{"formula": "Ca3Al3N5", "sg": "P-1, triclinic", "xc": "HSE06, on the structure from r²SCAN", "optical dielectric constant ε∞ calculated with HSE06": 4.57}
{"formula": "(102) Zn4TeSe2S surface", "sg": "I-42m, tetragonal", "xc": "DFT (r2SCAN)", "ionisation energy [eV]": 5.86}
{"formula": "B1 yttrium(III) nitride", "xc": "r²SCANh, of the electrons alone, at long wavelengths", "birefringence Δn": 0.000, "refraction index": 2.871}
{"formula": "CaHf4N5", "sg": "I4/m", "xc": "DFT (r2SCAN)", "bulk modulus B [GPa]": 247}
{"formula": "Ti4V3", "sg": "P21/m", "case": "(30-2) surface", "xc": "DFT (r2SCAN)", "work function φ [eV]": 4.33}
{"formula": "Ca3PbTi4O12", "sg": "Pm, monoclinic", "xc": "MPB, on r²SCAN with the gap of HSE06", "short-wavelength limit of anomalous group-velocity dispersion in a waveguide [nm]": 670}
{"formula": "Mg2VO3", "sg": "C2/m, monoclinic", "case": "temperature: 300", "xc": "r²SCAN+U", "remark": "without scattering by spins", "maximum directional κL at room temperature from the r2SCAN+U phonon Boltzmann transport equation [W/mK]": 27.25, "κl,avg (300 K, isotopically pure, BTE, r²SCAN+U) [W/mK]": 25.70, "r2SCAN+U phonon thermal conductivity in the a direction at room temperature from Boltzmann transport theory [W/mK]": 26.51, "b-axis lattice thermal conductivity κl at room temperature from Boltzmann transport theory at the r²SCAN+U level [W/mK]": 21.84, "c-axis lattice thermal conductivity at room temperature from the Boltzmann transport equation with r2SCAN+U [W/mK]": 26.45}
{"formula": "Zr3N2", "sg": "R-3c, rhombohedral", "xc": "vdW-DF-cx", "density [g cm⁻³]": 7.06, "decomposition energy (negative if stable) [meV atom⁻¹]": 29, "total density of states (TDOS) at EF [per eV per atom]": 0.40}
{"formula": "rock-salt yttrium monotelluride", "xc": "r²SCAN+rVV10", "transport spin polarisation Pt (negative for minority spin) [%]": 0.00, "rms Fermi velocity [10⁵ m/s]": 8.28, "smallest unscreened plasma frequency for any polarisation direction [eV]": 5.93, "resistivity × mean free path (ρλ) [10⁻¹⁶ Ω m²]": 12.0, "ρλ along the best axis [10⁻¹⁶ Ω m²]": 12.0, "worst-axis ρλ product [10⁻¹⁶ Ω m²]": 12.0}
{"formula": "(110) Na4PbSi2Se6 surface", "sg": "C2, monoclinic", "xc": "r²SCAN+rVV10", "surface energy per unit area [J/m^2]": 0.43}
{"formula": "Ca2ZnGa7", "sg": "C2", "xc": "DFT (r2SCAN)", "highest zone-centre vibrational wavenumber excluding the longitudinal-optical (LO) shift [cm-1]": 247, "min. optical phonon freq. [cm-1]": 36, "frequency of Ca vibrating in phase with its periodic images [cm-1]": 133.8}
{"formula": "TiFeSb", "sg": "F-43m, cubic", "xc": "DFT (r2SCAN)", "formation enthalpy [eV atom⁻¹]": -0.35}
{"formula": "NaSH (sodium sulfhydrate)", "sg": "P21/m, monoclinic", "case": "(111) facet", "xc": "DFT (r2SCAN)", "surface energy per unit area [J/m^2]": 0.22}
{"formula": "CaY4Si3O13", "sg": "P63, hexagonal", "xc": "DFT (r2SCAN)", "κ_lat along the a axis at room temperature from the phonon Boltzmann equation in r2SCAN [W/mK]": 1.44, "b-axis κl at room temperature obtained by solving the BTE with the r²SCAN functional [W/mK]": 1.44, "c-axis lattice thermal conductivity at room temperature from the Boltzmann transport equation with r2SCAN [W/mK]": 1.77, "Λ at κ_cum/κL = 0.5 (r2SCAN phonon BTE, 300 K) [nm]": 4.7, "direction-averaged phonon thermal conductivity of the isotopically pure crystal at room temperature from the Boltzmann transport equation with r2SCAN [W/mK]": 1.56, "Γ_4ph/Γ_total of heat-carrying phonons at room temperature (r2SCAN, BTE) [%]": 14.8}
{"formula": "(12-30) Nb3SeS3 surface", "sg": "P63/m, hexagonal", "xc": "r²SCAN+rVV10", "surface energy per unit area [J/m^2]": 1.01}
{"formula": "Sc2ZrAg", "sg": "P4/mmm, tetragonal", "xc": "DFT (r2SCAN)", "rms Fermi velocity [10⁵ m/s]": 3.64, "ωp (E ∥ a) [eV]": 4.23, "unscreened plasma frequency along b [eV]": 4.23, "plasma frequency along the c axis [eV]": 3.36}
{"formula": "Sn2SeS", "sg": "P21/c, monoclinic", "xc": "hybrid DFT (HSE06)", "calculated direct band gap [eV]": 1.39}
{"formula": "Ag2BeSiSe4", "sg": "I-4, tetragonal", "case": "temperature: 300", "xc": "DFT (PBEsol)", "lattice thermal conductivity along the most conductive direction at room temperature from the Boltzmann transport equation with PBEsol [W/mK]": 0.95, "PBEsol-BTE mean phonon thermal conductivity at room temperature neglecting phonon-isotope scattering [W/mK]": 0.88, "proportion of heat-carrying phonon scattering caused by 4-phonon interactions at room temperature (Peierls-Boltzmann equation, DFT-PBEsol) [%]": 29.6, "mean free path at which the normalised cumulative κph reaches 0.5 at room temperature in PBEsol BTE calculations [nm]": 6.6, "PBEsol lattice thermal conductivity κa at room temperature from the Peierls–Boltzmann equation [W/mK]": 0.95, "κph,b (300 K, PBEsol BTE) [W/mK]": 0.95}
{"formula": "Er2O2(CN2)", "sg": "P-3m1, trigonal", "xc": "BSE on r²SCAN", "N K-edge linear dichroism [Mb]": 7.12, "energy of the first N K-edge peak below the conduction band minimum (BSE) [eV]": 2.0}
{"formula": "CsDy2Cl7", "sg": "Pnma", "xc": "r²SCAN+rVV10", "remark": "4f moments left out", "net spin moment [μB/atom]": 0.00}
{"formula": "KMgAs", "sg": "P4/nmm, tetragonal", "xc": "ensemble Monte Carlo (on r²SCAN's valleys corrected by HSE06)", "drop in electron drift velocity from its peak to its value at twice the peak field [%]": 30, "peak drift velocity vp of electrons [10⁷ cm/s]": 1.38, "field strength at which the electron drift velocity rises to 90% of its maximum [kV/cm]": 38, "Monte Carlo electron mobility along the field [cm2/V·s]": 380, "electric field at peak electron drift velocity [kV/cm]": 49, "electron ⟨E⟩ at 100 kV/cm [eV]": 0.714}
{"formula": "matlockite-type SrClF", "sg": "P4/nmm", "xc": "an optimally tuned hybrid (PBE-based)", "tuned fraction of short-range exact exchange [%]": 46.5, "position variance ⟨r²⟩ − ⟨r⟩² of the tuning Wannier function [Å²]": 1.54}
{"formula": "HfZr9In2", "sg": "Pmmm, orthorhombic", "xc": "DFT (r2SCAN)", "mean atomic volume [Å³ per atom]": 22.7}
{"formula": "LaCuIn", "sg": "P-62m, hexagonal", "xc": "Meep, on r²SCAN+rVV10", "wire-grid extinction ratio (ER) at λ = 365 nm [dB]": 24.7, "wire-grid transmission for the passed polarisation at 365 nm [%]": 65}
{"formula": "zinc-blende ZnPo", "xc": "DFT (r2SCAN)", "electron DOS mass [m₀]": 0.01, "hole density-of-states effective mass [m₀]": 1.44, "smallest splitting between the lowest and next conduction bands near the conduction band minimum [eV]": 4.36, "minimum directional electron effective mass [m₀]": 0.02, "largest principal value of the conduction-band effective mass tensor [m₀]": 0.02, "magnitude of the exchange splitting of the conduction band edge [eV]": 0.00}
{"formula": "Fe3B2", "sg": "P4/mbm, tetragonal", "xc": "DFT (r2SCAN)", "formation enthalpy [eV atom⁻¹]": -0.25}
{"formula": "Mn3Pt7", "sg": "C2/m", "case": "(001) surface", "xc": "DFT (r2SCAN)", "surface energy per unit area [J/m^2]": 2.08}
{"formula": "LaPtSn", "sg": "P-62m, hexagonal", "xc": "r²SCAN+rVV10", "formation enthalpy [eV atom⁻¹]": -1.17}
{"formula": "Sc10In3Te3", "sg": "P-62m, hexagonal", "xc": "DFT (r2SCAN)", "maximum magnetic moment on an individual atom [μB]": 0.24, "μ0M [T]": 0.00, "unsigned degree of spin polarisation at EF [%]": 0.00, "energetic preference for ferromagnetism over the lowest-lying alternative ordering [meV per magnetic atom]": -5}
{"formula": "Ta3NbW", "sg": "C2/m, monoclinic", "xc": "DFT (r2SCAN)", "shear modulus [GPa]": 63, "Young's modulus of elasticity [GPa]": 173}
{"formula": "Be2Si2AsP3", "sg": "C2, monoclinic", "xc": "DFT (r2SCAN)", "inverse absorption coefficient α⁻¹ at 30.4 nm from time-dependent density functional theory [nm]": 184.3, "inverse absorption coefficient α⁻¹ at 58.4 nm from time-dependent density functional theory [nm]": 38.1, "reflectivity at 30.4 nm (TDDFT) [%]": 0.22, "reflectivity at 58.4 nm (TDDFT) [%]": 10.6}
{"formula": "GeSi7", "sg": "P-43m, cubic", "case": "temperature: 600, bands: hse06, doping: 19", "xc": "r²SCAN's bands fitted to HSE06's (with spin-orbit coupling)", "band gap (+) or band overlap (−) of the band structure used, in HSE06 with SOC [eV]": 0.93}